Computed values

Ag$_2$CuIr$_3$Sc$_6$ in Immm, orthorhombic; GGA-PBEsol; volume 17 Å³ per atom